DFT results

AgY2Sb4 (P-4m2, no. 115) by r2SCAN+rVV10 => elastic constant C11 113 GPa, elastic constant C12 62.5 GPa, elastic constant C13 52.5 GPa, elastic constant C33 83.7 GPa, elastic constant C44 30.3 GPa, elastic constant C66 48.7 GPa
ScNaCl4 (Pbcn, no. 60) by r2SCAN+rVV10 => elastic constant C11 28.8 GPa, elastic constant C12 15.2 GPa, elastic constant C13 16.7 GPa, elastic constant C22 40.6 GPa, elastic constant C23 18.9 GPa, elastic constant C33 51.9 GPa
SnPdZr4 (P4/mcc, no. 124) by r²SCAN => elastic constant C11 165 GPa, elastic constant C12 113 GPa, elastic constant C13 74.4 GPa, elastic constant C33 206 GPa, elastic constant C44 49.0 GPa, elastic constant C66 15.9 GPa
Ca2As2O7 (P-1) by r²SCAN => elastic constant C44 31.6 GPa, elastic constant C55 59.3 GPa, elastic constant C66 40.5 GPa, elastic constant C14 -0.7 GPa, elastic constant C15 -18.1 GPa, elastic constant C16 -22.1 GPa